{"formula": "tetragonal SrTiO3", "sg": "I4/mcm", "case": "Os on Ti's site, net spin 0 μB at charge +4 and 1 μB at charge +3", "xc": "HISS", "remark": "an unsure charge correction; depends on the cell's size; may include a distortion of the host itself; such values missed their lab check", "emission bandwidth at 0 K for electron capture by a center of charge +4 [eV]": 0.55}
{"formula": "Ge(111) with a monolayer of H (one on each outermost Ge atom)", "case": "etch step (*Ge)GeF3 + HF(g) + NH3(g) → *GeH + GeF4(g) + NH3(g) (HF breaking the last Ge-Ge back bond, with NH3 as the proton's relay; once the site has reacted with 2 HF), 1.25 nm² supercell", "xc": "r2SCAN+rVV10", "remark": "not checked against measurements; may include the relief of strain in an etched pit", "ΔE_rxn with reactants and products at infinite separation [eV]": 0.21, "adsorbed product complex energy with respect to the isolated reactants [eV]": -0.35, "ΔE_des for removal of both gas-phase products [eV]": 0.55}
{"formula": "hydroxylated m-ZrO₂(001) slab carrying 7.5 bridging OH groups per square nanometre", "case": "reaction O-AlMeCl* + H2O → O-AlCl(OH)* + CH4 (co-reactant's ligand exchange; following O-H* + AlMe2Cl → O-AlMeCl* + CH4; the grafted Al is bonded to two O and one OH of the surface), 1.07 nm² surface cell", "xc": "r2SCAN+rVV10", "TS bond length of the new H-C bond [Å]": 1.51, "TS bond length of the new Al-O bond [Å]": 1.94, "TS bond length of the scissile O-H bond [Å]": 1.16, "TS bond length of the scissile Al-C bond [Å]": 2.20, "imaginary wavenumber of the transition state (lower limit) [1/cm]": 905}
{"formula": "orthorhombic silicon carbodiimide nitride", "sg": "Aea2", "case": "point defect Pᵢ", "xc": "r2SCAN with HSE06 band edges", "remark": "a lower state may be missing; an unsure finite-size correction; the carriers may be the host's own; a charge may not be stable; the host's gap may be too narrow", "charge-state transition level (-2/-3) referenced to the VBM [eV]": 5.00, "charge-state transition level (-2/-3) under the CBM [eV]": 0.77}
{"formula": "hafnium oxide", "case": "knocked-on hafnium atom, baddeleyite, monoclinic angle β = 99°, a < b < c, 7 O nearest neighbours, 192-atom box at 0 K, PKA ~3° off the line of a bond, moving toward that neighbour, 3° off the direction to a bonded neighbour, 112° from c, path passing 0.2 Å from the O atom 2.0 Å in front, single trajectory with a 51.4 eV PKA", "xc": "RPBE on r2SCAN geometries", "remark": "not checked against measurements", "stored energy of the relaxed damage [eV]": 13.09}
{"formula": "single interstitial Sn atom in a-Ti₃₅Al₁₅N₅₀", "case": "largest-void insertion with ionic relaxation, mean of the per-site values", "xc": "PBEsol on r2SCAN geometries", "remark": "the same calculation in r2SCAN missed its lab check; a learned potential made the glass; other atoms move most in some hops; single hops understate the barrier to diffusion", "activation energy of the lowest-barrier elementary jump [eV]": 1.90, "transition-state solution energy for the easiest hop, relative to bulk tin [eV]": 3.40}
{"formula": "an O vacancy with added F near the interface of amorphous Al2O3 on SnO(001)", "case": "2.7 Å into the SnO from interface 1", "xc": "TASK", "remark": "one site in one model; shallow levels aren't counted", "defect charge q stable over the whole SnO bandgap [e]": 1}
{"formula": "the intermediate in the aqueous cleavage of the Si-O bond of Si(CH3)2(OH)-OSi(OH)3 (a cluster model of a low-k organosilicate) by H2F3⁻", "case": "3 further explicit waters, etchant at 1 mol/L, associative path; at this point: adduct", "xc": "ωB97M-V/SMD//B3LYP-D4", "Wiberg bond index of the Si–O bond to the leaving group": 0.32, "IAO charge on the central Si atom [e]": 1.70, "leaving O atom charge (IAO) [e]": -0.88, "Wiberg bond order (WBO) of the new silicon–fluorine bond": 0.43}
{"formula": "triclinic Ge₄S₃Se", "sg": "P-1", "case": "point defect K_Ge, atomically ordered alloy, substitution at the 2i Wyckoff site, 3 neighbouring S atoms, average site–S distance 2.44 Å", "xc": "DD-RSH-CAM", "remark": "this method missed its lab check", "highest thermodynamically stable charge state [e]": 0.00, "lowest thermodynamically stable charge state [e]": -1}
{"formula": "β-Si₃N₄(0001) with NH₂ and NH coverages of 6.0 and 6.0 nm⁻²", "case": "band of the free N-H stretch of hydrogen-bonded NH2 bonded to Hf and Si (one mode per cell) at the reacting site after the step N-H* + HfBr4 → N-HfBr3* + HBr, 1.5 nm² supercell", "xc": "DFT-PBEsol", "remark": "not checked against measurements; the product may have lower forms; rough, from few k-points", "integrated IR absorption intensity per cell, summed over both in-plane polarisations [km/mol]": 48}
{"formula": "amorphous SiO2 with 4.1 F per nm²", "case": "etch step (*O)2SiF2 + H2O(g) → (*O)SiF2(OH) + *OH (H2O breaking the Si-O back bond; once the site has reacted with 1 HF), at the Si that starts bonded to F at 1.56, F at 1.57, O at 1.60 and O at 1.60 Å, whose 1.60 Å bond breaks, 1.45 nm² cell", "xc": "r2SCAN+rVV10", "remark": "one patch of a glass that a learned potential made; one site of one small amorphous model; the surface is metastable, as it has a lower form; charges from the smooth valence density", "transition-state Bader charge q of the reacting silicon atom [e]": 3.28, "transition-state Bader charge q of the reacting hydrogen atom [e]": 0.68}
{"formula": "clean Si(001)-2×1", "case": "reaction Si3H8(g) → SiH(SiH3)2* + H* (dissociative adsorption) at facing atoms of two dimer rows (bare Si and bare Si), 2.36 nm² cell", "xc": "r2SCAN+rVV10", "remark": "a state with two lone dangling bonds may have a lower, spin-polarized form", "outward dipole moment change of the cell, from the pre-step surface to the adsorbed products [e Å]": 0.27}
{"formula": "a-In–Ga–Zn–O with cation ratio In:Ga:Zn = 1:2:1", "case": "H atom (of a hydroxyl; nearest O at 0.985 and 1.76 Å; its O has Ga at 1.87 Å (which has 4 O), Zn at 2.10 Å (5 O)) at interstitial H (charge +1; as a hydroxyl; nearest metals Ga at 2.4 Å, Ga at 2.8 Å, Ga at 2.8 Å, Zn at 2.8 Å and Ga at 2.9 Å)", "xc": "DFT-r2SCAN", "remark": "such values missed their lab check, which had only other elements; a learned potential made the glass; includes a lasting rearrangement of the glass", "²H quadrupole coupling constant C_Q [MHz]": 0.231, "EFG asymmetry parameter η": 0.06}
{"formula": "non-crystalline In-Ga oxide of metal composition In:Ga = 1:1", "case": "O atom (of a hydroxyl; neighbours Ga at 1.92 Å (which has 4 O), In at 2.17 Å (5 O); H at 0.974 Å; 0.97 Å from the defect) at interstitial H (charge -1; as a hydroxyl; nearest metals Ga at 2.4 Å, In at 2.7 Å, In at 2.8 Å, Ga at 3.0 Å and Ga at 3.1 Å)", "xc": "DFT-r2SCAN", "remark": "not checked against measurements; a learned potential made the glass; it may ionize in a larger cell; metals trap two of the electrons, and in HSE06 such forms are almost never as stable as charge +1; without the cell's charged background, about 0.2 eV higher per unit of positive charge; with the core hole its sign may differ", "O 1s binding energy shift in the initial-state approximation, relative to the O mean in the pristine film [eV]": 1.13, "O 1s binding energy shift in the initial-state approximation, relative to the same atom without the defect [eV]": 1.47}
{"formula": "TaBr adsorbate on the silicon-terminated (10-12) face of TaSi₂ already covered by 15.7 additional silicon atoms per square nanometer", "case": "1.53 nm² surface supercell", "xc": "rev-vdW-DF2", "remark": "the layer has a lower arrangement that the search missed; the layer is metastable", "sum of net atomic Bader charges over the adsorbate [e]": 0.53, "adsorption-induced work function change [eV]": 0.12, "largest harmonic frequency of the adsorbed species [1/cm]": 217}
{"formula": "Ar at the coincidence interface of Cu(111) with bcc Ta(110)", "case": "one solute atom per 0.78 nm², matched at 14:10 surface cells, rotated by 10.2°, Ta strained by 3.1% and -2.7%", "xc": "DFT-PBEsol", "remark": "the same calculation in r2SCAN missed its lab check; an idealized interface, with no sites tried inside the Ta; the conductor would break within itself first", "solute-induced change in the work of separation per solute atom in the Rice-Wang model, solute on the Cu side after fracture (negative = embrittling) [eV]": -5.32}
{"formula": "bare TiO₂ anatase (101) surface", "case": "Br atom (bonded to H, and to Ti of the surface) of intact adsorbed HBr, 0.86 nm⁻² coverage", "xc": "PBEsol ΔSCF on r2SCAN+rVV10 geometries", "remark": "not checked against measurements; at best metastable, as a reacted form is lower", "Br 3d5/2 BE shift (reference: Br attached to H in HBr vapor) [eV]": -0.68}
{"formula": "3C-silicon carbide", "sg": "F-43m", "case": "point defect Siᵢ, 3C polytype, charge +2, spin 1, about C3v symmetry, nucleus: Si with 4 C at 1.81 to 2.00 Å and 1 Si at 2.40 Å, 2.4 Å from the atom with the most spin, mean of 3 alike", "xc": "DFT-HSE06", "remark": "the ground state is unsure; the cell is far too small for this state; the isotropic part lacks core polarization", "²⁹Si HFC A_xx (principal value of smallest magnitude) [MHz]": -2.22, "²⁹Si A-tensor principal component of second-largest magnitude [MHz]": -2.77, "largest-magnitude principal value of the ²⁹Si hyperfine tensor [MHz]": -7.82}
{"formula": "Aurivillius-phase strontium bismuth tantalate", "sg": "Cmc2₁", "case": "point defect C_O, site 8b, first coordination shell 1 × Ta, average site–Ta distance 1.89 Å", "xc": "r2SCAN with HSE06 band edges", "remark": "a lower state may be missing", "highest thermodynamically stable charge state [e]": 6, "lowest thermodynamically stable charge state [e]": -2}
{"formula": "reaction Cu(iPr-amd)* → Cu(CH3CH(CH2)NC(CH3)NCH(CH3)CH3)* + H* on Al-terminated θ-CuAl2(001) precovered with 16.4 H per nm²", "case": "1.83 nm² cell, iPr-amd: N,N'-diisopropylacetamidinate", "xc": "harmonic transition-state theory on RPBE//rev-vdW-DF2", "remark": "the surface itself rearranges; the layer rearranges into a higher form than its reference, and a lower one may exist; may include a further rebuilding of the surface; may be too fast, as any rise to the separated fragments isn't counted", "base-10 logarithm of the forward reaction rate constant in s⁻¹ at 200 °C": -9.4, "base-10 logarithm of the forward reaction rate constant in s⁻¹ at 300 °C": -5.6, "base-10 logarithm of the forward reaction rate constant in s⁻¹ at 400 °C": -2.9}
{"formula": "quartz-type germanium dioxide", "case": "N_O–Al_Ge center, charge 0, spin 1, about C1 symmetry, nucleus: O with 2 Ge at 1.75 Å, 3.18 Å from the atom with the most spin", "xc": "DFT-HSE06", "p-projected spin magnetization within the atom's PAW sphere [electrons]": 0.007}
{"formula": "short-circuited TiC(111)/Pca2_1-HfO₂(001)/TiC(111) heterostructure with each electrode terminated by its Ti plane", "case": "single-domain slab with 8 cation planes, rock-salt-structured TiC strained to match it, abrupt contacts, P = 0 for cubic fluorite", "xc": "PBEsol on r2SCAN+rVV10 geometries", "remark": "not checked against measurements; the film became distorted at an interface", "E_z in the film (+z along the out-of-plane polarization) [MV/cm]": -2.5}
{"formula": "(100)-oriented HfF₄ surface", "case": "ligand transfer F* + SiCl(CH3)3 → Cl* + SiF(CH3)3, which hands Cl to a top Hf atom (originally bonded to 6 F), surface unit cell of 1.52 nm²", "xc": "HSE06-D3(BJ)//r2SCAN+rVV10", "remark": "r2SCAN+rVV10 missed its lab check on barriers; a more strongly bound state lies off this path", "effective barrier including desorption, defined as the largest rise from any state to a later state [eV]": 1.00}
{"formula": "heavily doped ZnSe (F-43m) with 1.56% substitution of Zn by Al ([Al] = 3.4×10²⁰ cm⁻³)", "case": "periodic charge-neutral doping, pristine r2SCAN lattice constants, SOC not included", "xc": "DFT-r2SCAN", "remark": "not checked against measurements", "E_F − E_C (undoped host with the same number of electrons in jellium) [eV]": 0.878}
{"formula": "a-In–Ga–Zn–O with cation ratio In:Ga:Zn = 2:3:1", "case": "O atom (bonded to 1 In and 2 Ga; 3.88 Å from the defect) at an O vacancy (charge +2; the missing O was bonded to 4 In; nearest metals In at 2.0 Å, In at 2.3 Å, In at 2.3 Å, In at 2.4 Å and Ga at 3.8 Å)", "xc": "DFT-r2SCAN", "remark": "not checked against measurements; a learned potential made the glass; includes a lasting rearrangement of the glass; without the cell's charged background, about 0.2 eV higher per unit of positive charge; with the core hole its sign may differ", "O 1s binding energy shift in the initial-state approximation, relative to the O mean in the pristine film [eV]": -0.16, "O 1s binding energy shift in the initial-state approximation, relative to the same atom without the defect [eV]": 0.17}
{"formula": "interstitial O₂ in an amorphous In–Ga–Zn oxide with atomic ratio In:Ga:Zn = 1:4:1", "case": "mean for sites next to voids, Fermi energy at the conduction band edge, with respect to gaseous O₂", "xc": "HSE06 (relaxed in HSE06)", "remark": "a learned potential made the glass; not checked against measurements, and a related check on crystals missed; without dispersion", "ΔE_f (charge 0) [eV]": 1.22, "ΔE_f (charge -1) [eV]": 0.36, "ΔE_f (charge -2) [eV]": -0.38}
{"formula": "aluminum nitride", "case": "V_Al–Zn_Al center, charge -1, spin 3/2, about Cs symmetry, nucleus: Al with 4 N at 1.84 to 1.89 Å, 1.84 Å from the atom with the most spin, mean of 2 alike", "xc": "r2SCAN on HSE06 geometries", "²⁷Al quadrupolar coupling constant [MHz]": -4.28, "Voronoi spin population of the atom [electrons]": 0.002}
{"formula": "Nb single atom on defective free-standing 1H-WS₂ monolayer with a seven-atom vacancy (1 W + its 6 S neighbours)", "xc": "HSE06+rVV10 on r2SCAN+rVV10 geometries", "remark": "the same calculation in r2SCAN+rVV10 missed its lab check; includes a lasting relaxation of the sheet; the empty opening is metastable", "−ΔE_ads at the most stable site, relative to the free atom [eV]": 8.43, "ΔE_TS for atom permeation, referenced to the gas-phase atom [eV]": -8.21, "energy relative to an adatom on the pristine sheet at its deepest site [eV]": -6.33, "transition-state energy for passing through the sheet, relative to an adatom on the pristine sheet [eV]": -6.11}
{"formula": "aqueous half-reaction [Cu(NH3)3(H2O)3]³⁺ + e⁻ ⇌ [Cu(NH3)3(H2O)2]²⁺ + H2O", "xc": "r2SCAN-D4/SMD//B3LYP-D4 with no outer waters and a literature proton hydration energy", "remark": "the same calculation in ωB97M-V/SMD missed its lab check; the method's mean absolute error on like measurements is 0.26 V", "standard reduction potential vs. SHE [V]": 2.16}
{"formula": "Se vacancy decorated with Cl near the amorphous HfO₂/monolayer WSe₂ interface", "case": "1.6 Å from interface 1 in monolayer WSe₂", "xc": "HSE06+D3(BJ)", "remark": "one site in one model; a metastable level; this method missed its lab check", "E(+1/0) − E_v, 1L-WSe₂ [eV]": 1.24}
{"formula": "chd adsorbed on Ir(111) precovered with 6.8 Cl per nm²", "case": "1.03 nm² cell, chd: 1,3-cyclohexadiene", "xc": "RPBE//rev-vdW-DF2", "remark": "the same calculation in rev-vdW-DF2 missed its lab check on clean surfaces", "chemisorption or physisorption energy (negative if bound) [eV]": 1.06, "adsorption energy penalty vs. the clean surface (positive = weaker binding) [eV]": 1.87}
{"formula": "glassy InGaZnO₄", "case": "Ga atom (bonded to 4 O; 3.89 Å from the defect) at an O vacancy with one H 4.1 Å away (charge -1; as H on metal; the missing O was bonded to 2 Ga and 1 Zn; the metals nearest to the vacant site are In at 2.0 Å, In at 2.1 Å, In at 2.4 Å, Ga at 2.8 Å and Ga at 3.5 Å)", "xc": "DFT-r2SCAN", "remark": "such values missed their lab check; a learned potential made the glass; it may ionize in a larger cell; metals trap two of the electrons, and in HSE06 such forms are almost never as stable as charge +1", "C_Q(⁷¹Ga) [MHz]": -25.9, "EFG asymmetry parameter η": 0.11}